Computed values

With r2SCAN+rVV10, we obtain for the reaction Ge2H6(g) → Ge2H5* + H* (dissociative adsorption) at neighbouring atoms of two dimers in one row (bare Si and bare Si) on clean Si(001)-2x1 (2.36 nm² slab cell) a ZPE shift of the forward reaction barrier, from the adsorbed state of -0.05 eV, a ZPE correction to the transition state energy, referenced to the separated reactants of -0.04 eV, a zero-point vibrational energy (ZPVE) correction to the adsorption energy of the reactant before it reacts of 0.01 eV and a difference in zero-point energy between the product and the separated reactants (product minus reactants) of 0.03 eV. Calculations on the ligand transfer F* + GeCl4 → Cl* + GeFCl3, which hands Cl to a top Si atom (originally bonded to 3 O and 1 F) on (101) surface of α-cristobalite SiO₂ with 4.9 F/nm² (lateral cell area of 1.63 nm²) with r2SCAN+rVV10 yield a difference in zero-point energy between the transition state and the adsorbed state (TS minus adsorbed) of -0.02 eV, a ZPE correction to the transition-state energy (vs. separated reactants) of -0.01 eV, a ΔZPE_ads (before reaction) of 0.01 eV and a ZPE(separated products) − ZPE(separated reactants) of -0.01 eV.